According to PBEsol, a (110) film of manganous oxide (MnO) (~9 Å thick) (remark: not the ground state) has a near-Fermi-level density of states (DOS, window half-width ≈ 0.2 eV) of 0.582 states/eV per atom, a spin polarisation of the electronic states near the Fermi level of 21.18 % and a highest spin moment of any atom of 4.230 μB. According to PET-OMAD-S (machine-learned potential), BaSrCaMoO$_{6}$ [F$\bar{4}$3m] has a volume of 14.2 Å³ per atom. Experimentally, bulk SnS2 (CdI2 type (C6), P-3m1) has a smallest direct gap of 2.88 eV (direct transition, optical absorption). According to HSE06, a sheet of 2H-stannic sulfide [P$\bar{3}$m1] (2 ML) has a calculated min. direct gap of 2.579 eV. At the rVV10 level, a sheet of ordered GaSe$_{0.75}$S$_{0.25}$ [Cm] (1L) (remark: doubtful) shows a reciprocal of the direction-averaged inverse hole effective mass of 2.684 m_e.